First-principles data

TiPtSe2Te2 in P-3m1, Br substituting for Te, 12.5% Br; rev-vdW-DF2; unit cell dimension a: 3.804 Å; lattice parameter c: 11.46 Å; average distance from the dopant site to its 3 nearest neighbors: 2.710 Å; relative change in mean atomic volume: -0.246 %
3C-SiC, (110) facet, H-capped slab of thickness 9.3 Å; PBEsol; conduction band minimum below the vacuum level: 3.19 eV
InSn in Pm-3m, Ge substituting for In, 1 in 16; PBEsol (remark: doubtful); density of states N(E) averaged over approximately E_F ± 0.4 eV: 0.430 states/eV per atom
B20 AuBe, (001) facet, 9.3 Å thick film; r2SCAN+D3(BJ)-ATM; work function φ: 4.76 eV
ZrO2 in P42/nmc, (100) surface, 10.8 Å film; LDA (remark: doubtful: it includes the strain energy of another functional's geometry); surface energy σ: 1.77 J/m2 [expt.: ZrO2 (tetragonal, P42/nmc): mean surface energy 0.9 J/m² (powder, nanostructure, surface enthalpy, nanocrystalline, area from XRD crystallite size, oxide melt solution calorimetry)]
Ta2WSi6, (001) film, about 13 Å thick ({0001} on the underlying hexagonal axes); PBE; work function φ: 4.07 eV
Ga2AlAsSb2 in P3m1; PBEsol (remark: without LO-TO splitting); highest-frequency Γ mode without LO–TO splitting: 352 cm-1
cubic SrTiO3 in Pm-3m, substitutional vanadium impurity at the Ti site, 1 in every 8 substituted; PBE; computed occupied-unoccupied gap: 0.000 eV